- MoOCl$_{4}$ adsorbed on Mo(110) already carrying 5.3 CO adsorbates per square nanometre, surface cell area 1.12 nm²: RPBE//rev-vdW-DF2 (remark: the same calculation in rev-vdW-DF2 missed its lab check on clean surfaces; a pose with a barely broken bond is lower; an adsorbed state may be short-lived; it may split as it lands) adsorption energy (negative if bound) -3.01 eV, change in adsorption energy from the clean surface (positive if weaker) 0.88 eV
- Si2N2O on Si(001), added F atom (bonded to 1 Si at 1.57 Å; 3.0 Å into the amorphous Si2N2O from the interface) at a Si dangling bond (backed by two N and one O) with added F (charge 0; 3.2 Å into the amorphous Si2N2O from the interface) in a stack: HSE06 ΔSCF (remark: atoms' shifts narrowly missed their lab check; one small model of the interface) core-level F 1s binding energy (from the valence band maximum of Si, calibrated to one measured line) 685.83 eV
- CH3CH2I adsorbed on Ir(111) precovered with 1.9 (EtCp) per nm², 1.61 nm² cell: r2SCAN+rVV10//rev-vdW-DF2 (remark: the same calculation in rev-vdW-DF2 missed its lab check on clean surfaces; the clean surface's cell may differ in width) change in adsorption energy from the clean surface (positive if weaker) 0.34 eV
- a Si vacancy with added H near the interface of SiO2 on 4H-SiC(11-20), 2.3 Å into the 4H-SiC from interface 1: HSE06 (remark: one site in one model; the defect moves or rebonds away from this site; its rebonding leaves an atom further out short of a bond; the passivant doesn't stay bonded at the defect; its depth differs with its charge; not checked against measurements) passivation reaction energy (negative if exothermic) exchanging atoms with H2 molecules (Fermi level at mid-gap of 4H-SiC) -1.17 eV
- H$_{2}$* splitting into 2 H* on Rh(111) precovered with 2.5 MeCp per nm², surface cell area 1.57 nm²: optB88-vdW//rev-vdW-DF2 (remark: the same calculation in rev-vdW-DF2 missed its lab check on clean surfaces' barriers; any barrier to entering the layer is left out; no saddle, as the path falls straight to the products) energy of the proposed path's top relative to the gas-phase reactant 0.07 eV
- GeO2 on Ge(001), Ge atom (bonded to 4 Ge at 2.45 to 2.78 Å; 4.4 Å from the defect's centre; 5.2 Å into the Ge from the interface) at interstitial H (charge -1; 7.8 Å into the Ge from the interface) in a stack: PBEsol ΔSCF on HSE06 geometries (remark: atoms' shifts narrowly missed their lab check; one small model of the interface) core-level Ge 2p binding-energy shift (relative to the same atom without the defect) -0.67 eV, initial-state part of the Ge 2p shift (relative to the same atom without the defect) -0.63 eV, final-state (screening) part of the Ge 2p shift (relative to the same atom without the defect) -0.04 eV
- rock-salt MgO with 4 Ga for Mg and 2 Mg vacancies in 16 formula units, lowest arrangement found, stress-free, space group C2/m, pseudocubic axes a ≤ b ≤ c: PBEsol (remark: the same calculation in r2SCAN+rVV10 missed its lab check) soft-mode frequency along a 188 cm-1, soft-mode frequency along b 206 cm-1, soft-mode frequency along c 128 cm-1, soft-mode share of the ionic permittivity along a 0.11, soft-mode share of the ionic permittivity along b 0.10, soft-mode share of the ionic permittivity along c 0.25
- wurtzite aluminum nitride, Sb$_{\mathrm{N}}$ center, charge +1, spin 1/2, about C3v symmetry, nucleus: Al with 4 N at 1.85 to 1.95 Å and 1 Al at 2.61 Å, 4.73 Å from the atom with the most spin, mean of 3 alike: PBEsol on HSE06 geometries net spin on the atom (in its Voronoi cell) 0.008 electrons
- individual Ag adatom on Cu(110) at +1.5% (tensile) in-plane biaxial strain: transition-state theory on RPBE with r2SCAN+rVV10's prefactor (remark: not checked against measurements) rate per path of hopping in the easiest direction (25 °C) 2.4e+08 s⁻¹, rate per path of hopping in the easiest direction (100 °C) 1.4e+09 s⁻¹, rate per path of hopping in the easiest direction (250 °C) 1.1e+10 s⁻¹, rate per path of hopping in the easiest direction (400 °C) 3.3e+10 s⁻¹
- ZnSnO$_{3}$ in non-crystalline form, reaction Sn-O + H2O → Sn-OH + H-O of one molecule with one Sn-O bond, d(Sn–O) = 2.29 Å, bond selected for a low-lying product, attacked Sn 6-fold coordinated by O, leaving O bonded to 2 Zn and 2 Sn, angles 97°, 102°, 133° to the bond: transition-state theory on r2SCAN+rVV10 (remark: not checked against measurements; a learned potential made the glass; other bonds change too; may be several orders of magnitude too high; the search is unsure in glasses with a metal; the attacked bond doesn't fully break; no tunnelling or back reaction) log10 of the rate constant in s⁻¹ (once the molecule is beside the bond, 25 °C) -11.7, log10 of the rate per bond in s⁻¹ (in equilibrium with the gas at 1 bar, 25 °C) -12.0
- reaction Mo((CH3)3CN)2(N(CH3)2)2* → Mo(CH3C(CH2)(CH3)N)((CH3)3CN)(N(CH3)2)2* + H* on Si-terminated tetragonal MoSi2(112) precovered with 4.8 CH3 per nm², surface cell area 1.65 nm²: r2SCAN+rVV10//rev-vdW-DF2 (remark: the same calculation in rev-vdW-DF2 missed its lab check on clean surfaces' barriers; the surface itself rearranges; the layer rearranges into a higher form than its reference, and a lower one may exist; it binds differently on the clean surface) energy of the transition state less that on the clean surface, both relative to the gas 2.95 eV
- OH-terminated anatase TiO$_{2}$(001) with 4.7 terminal OH groups per nm², reaction O-H* + ZrCl4 → O-ZrCl3* + HCl (first ligand exchange), 1.28 nm² surface cell: transition-state theory on RPBE//r2SCAN+rVV10 (remark: r2SCAN+rVV10 missed its lab check on barriers) log10 of the rate of crossing the barrier in s⁻¹ (from the gas at 1 Torr, per free site, 200 °C) -10.8, log10 of the rate of crossing the barrier in s⁻¹ (from the gas at 1 Torr, per free site, 300 °C) -8.8, log10 of the rate of crossing the barrier in s⁻¹ (from the gas at 1 Torr, per free site, 400 °C) -7.5
- Ge-O bond scission by aqueous HF$_{2}$⁻ in GeF$_{3}$-OSi(OH)$_{3}$ (a model cluster for Ge silicate), 3 additional explicit water molecules, 1 M etchant, associative mechanism: r2SCAN-D4/SMD//B3LYP-D4 (remark: this method missed its lab check; the change with temperature is unreliable) log10 of the Eyring rate per bond in s⁻¹ (80 °C, 1 mol/L of etchant) 7.0
- thermal ALD of CuAl on Al/Cu-terminated η2-CuAl(001) (axes b < c < a) from [Cu(Me-amd)]2, then Al(C2H5)3, doses: 10 Pa for 2 s then 100 Pa for 10 s, with 5 s purges, Me-amd: N,N'-dimethylacetamidinate: a mean-field microkinetic model on optB88-vdW//rev-vdW-DF2 (worse than guessing on published processes) (remark: this model missed its lab check; growth from the precursor alone may be false; the precursor already loosens a ligand as it lands; the model has no sink for the precursor's carbon, so any that stays limits growth; growth, off the film's composition, with solid C favoured; the co-reactant alone keeps depositing its own metal) net Al growth per cycle (200 °C) 1.7 atoms/nm², net Cu growth per cycle (200 °C) 5.1 atoms/nm²
- aqueous ScF2(H2O)-OSc(OH)2(H2O), before any attack on the bond shown by the dash: ωB97M-V/SMD//B3LYP-D4 Sc-O Wiberg bond order (bond to the leaving group) 0.50, intrinsic atomic orbital charge on the central Sc 1.57 e, intrinsic atomic orbital charge on the leaving O -0.85 e, HOMO energy -11.010 eV, LUMO energy (may be a diffuse state) 0.459 eV
- orthorhombic NiSi (nickel monosilicide) (Pnma), cleavage fracture on (100) planes, MnP-type cell with c > a > b, cleaved at a 0.73 Å layer spacing, leaving Si atoms topmost on each face: r2SCAN+rVV10 on r2SCAN geometries (remark: not checked against measurements; may depend on the slab's thickness) relaxed work of separation (both faces together, in the 1×1 cell) 5.26 J/m²
- NH$_{2}$/NH-terminated β-Si$_{3}$N$_{4}$(0001) (6.0 NH$_{2}$/nm², 6.0 NH/nm²), etch step (*N)2SnF2 + HCl(g) → (*N)SnClF2 + *NH (HCl breaking the Sn-N back bond; once the site has reacted with 1 HF; Sn in place of the reacting Si atom; the site also has a dative bond to *NH2), 1.50 nm² surface cell: HSE06-D3(BJ)//r2SCAN+rVV10 with a ωB97M-V cluster correction (remark: not checked against measurements; a proton is already shared or passed in the adsorbed state) adsorption energy before reaction (negative if bound) -1.08 eV
- the gas-phase dissociation AlH2(NiPr2) → AlH2 + NiPr2: CCSD(T)//ωB97X-D3(BJ) (remark: not checked against measurements) bond dissociation energy at 0 K 4.04 eV
- hydroxylated hexagonal La$_{2}$O$_{3}$(0001) surface with 10.0 OH/nm², reaction O-ZrCl3* + H2O → O-ZrCl2(OH)* + HCl (co-reactant's ligand exchange; following O-H* + ZrCl4 → O-ZrCl3* + HCl; the grafted Zr is bonded to one O and two OH of the surface), 1.20 nm² surface cell: RPBE//r2SCAN+rVV10 (remark: r2SCAN+rVV10 missed its lab check on barriers; the barrier may be largely the molecule's release from another site) activation barrier (from the adsorbed state) 0.98 eV, transition-state energy (relative to the separated reactants) 0.58 eV, reverse barrier (from an intermediate) 0.21 eV, overall barrier (largest rise from any state to a later one, desorption included) 0.98 eV
- reaction SiH3N(CH3)2* → N(CH3)2* + SiH3* on Si-terminated PtSi(011) (axes b < a < c) precovered with 3.8 N(CH3)2 per nm², surface cell area 1.58 nm²: rev-vdW-DF2 (remark: this method missed its lab check on clean surfaces' barriers; it binds differently on the clean surface) energy of the transition state less that on the clean surface, both relative to the gas 1.01 eV
- amorphous ternary oxide containing indium and zinc in a mole ratio of 1 to 3, H on metal at an O vacancy holding one H (charge +1): HSE06 on r2SCAN geometries (remark: such values missed their lab check, which had only other elements; a learned potential made the glass; some sites aren't minima in HSE06; some sites include a lasting rearrangement of the glass) size of the quadrupole coupling C_Q of ²H (mean over 21 sites) 0.051 MHz, size of the quadrupole coupling C_Q of ²H (lowest of 21 sites) 0.030 MHz, size of the quadrupole coupling C_Q of ²H (highest of 21 sites) 0.093 MHz, scatter (1σ) of the size of the quadrupole coupling C_Q of ²H (over 21 sites) 0.016 MHz, size of the quadrupole coupling C_Q of ²H (mean over the 7 sites where it's bonded to 1 In and 1 Zn) 0.060 MHz, size of the quadrupole coupling C_Q of ²H (mean over the 3 sites where it's bonded to 1 In and 2 Zn) 0.044 MHz
- ZrSiO4 (I41/amd), Al on Si's site next to interstitial H, charge +1, spin 1/2, about C1 symmetry, nucleus: Zr with 8 O at 2.06 to 2.32 Å, 2.23 Å from the atom with the most spin: DD-PBE0 on HSE06 geometries (remark: the isotropic part is numerically unsure by about 3 MHz; the isotropic part lacks core polarization) isotropic ⁹¹Zr hyperfine coupling a 8.22 MHz
- CH$_{3}$CH(CH$_{3}$)NH$_{2}$(ads) on CoSi$_{2}$(110) with Co/Si termination: detailed balance with unit sticking on r2SCAN+rVV10//rev-vdW-DF2 (remark: the same calculation in rev-vdW-DF2 missed its lab check on binding energies) log10 of the desorption rate constant in s⁻¹ (200 °C) 3.0, log10 of the desorption rate constant in s⁻¹ (300 °C) 5.4, log10 of the desorption rate constant in s⁻¹ (400 °C) 7.1
- near-interfacial N-DB (backed by 2 Si, H added) in the Si$_{3}$N$_{4}$/Si(001) stack, in the amorphous Si$_{3}$N$_{4}$, 3.3 Å away from interface 2: HSE06 (remark: one site in one model; a lower structure may be missing; not checked against measurements) passivation reaction energy (negative if exothermic) exchanging atoms with H2 molecules (Fermi level at mid-gap of Si) -1.71 eV